Computed values

K2PbSnP2 (P3m1) by DFT-LDA → volume 28.3 Å³/atom
AlZn (R-3m) by r2SCAN meta-GGA → lowest optical phonon at the zone centre (negative if imaginary) 75.79 cm⁻¹